* the intermediate in the aqueous cleavage of the In-N bond of InCl2(H2O)-NH2 (a cluster model of InN) by H3PO4, 3 further explicit waters, etchant at 1 mol/L, a path on which the metal first binds the new group; at this point: with the bond whole and a new group other than water on the metal: ωB97M-V/SMD//B3LYP-D4 In-N Wiberg bond order (bond to the leaving group) 0.35, intrinsic atomic orbital charge on the central In 1.32 e, intrinsic atomic orbital charge on the leaving N -0.81 e
* first transition state for In–N bond cleavage in In(OH)2(H2O)-NH2 (InN cluster model) by HBr in water, 3 further explicit waters, etchant at 1 mol/L, its parts already together, a path on which the metal first binds the new group; at this point: In-Br forms: ωB97M-V/SMD//B3LYP-D4 In-N Wiberg bond order (bond to the leaving group) 0.38, intrinsic atomic orbital charge on the central In 1.54 e, intrinsic atomic orbital charge on the leaving N -0.81 e, In-Br Wiberg bond order (forming bond) 0.22
* the first transition state in the aqueous cleavage of the In-N bond of InCl2(H2O)-NH2 (a cluster model of InN) by H3PO4, 3 further explicit waters, etchant at 1 mol/L, a path on which the metal first binds the new group; at this point: In-O forms: ωB97M-V/SMD//B3LYP-D4 In-N Wiberg bond order (bond to the leaving group) 0.40, intrinsic atomic orbital charge on the central In 1.34 e, intrinsic atomic orbital charge on the leaving N -0.82 e, In-O Wiberg bond order (forming bond) 0.06